First-principles data

Crystal & Space group & Method & Result \\
\hline
Ag$_{2}$F$_{2}$SSeSr$_{2}$ & Pmma, no. 51 & r²SCAN+rVV10 & density 5.85 g/cc; energy relative to the most stable decomposition products 4 meV per atom; E$_{coh}$ per atom 4.51 eV/atom \\
Au$_{17}$In$_{36}$Pd & P4/mmm, no. 123 & r2SCAN & density 9.94 g/cc; energy relative to the most stable decomposition products -1 meV per atom; E$_{coh}$ per atom 3.08 eV/atom; D(E$_{F}$) 0.36 per eV per atom \\